{"formula": "clean W(110) surface", "case": "reaction [C4H11O3P]* + Mo(PhEt)2 → [C4H11O3P]Mo(PhEt)* + PhEt (Mo(PhEt)2 = bis(ethylbenzene)molybdenum) at a full inhibitor layer of butylphosphonic acid (bound by BuPO3H2 → PC4H10O3* + ½ H2; 5.4 per nm²), 1.48 nm² periodic slab, gas held at 10 Pa", "xc": "transition-state theory on optB88-vdW//r²SCAN+rVV10", "remark": "not checked against measurements; from a constrained structure, not a true saddle; with estimated vibrations", "Arrhenius activation energy E_a with the adsorbed state as initial state, T = 250 °C [eV]": 6.64, "log10 of the first-order rate constant for reaction of the adsorbed species, in s⁻¹, at 250 °C": -52.3, "log10 of the reaction probability at 250 °C": -63.2}
{"formula": "amorphous oxide of Ga and Zn in the atomic ratio 2:1", "case": "Ga atom (bonded to 4 O; 3.07 Å from the defect) at interstitial H (charge -1; as a hydroxyl; nearest metals Ga at 2.5 Å, Ga at 2.5 Å, Zn at 2.6 Å, Zn at 2.7 Å and Ga at 3.1 Å)", "xc": "LAK on r²SCAN geometries", "remark": "such values missed their lab check; a learned potential made the glass; metals trap two of the electrons, and in HSE06 such forms are almost never as stable as charge +1; includes a lasting rearrangement of the glass", "nuclear quadrupole coupling constant C_Q of ⁷¹Ga [MHz]": -8.3}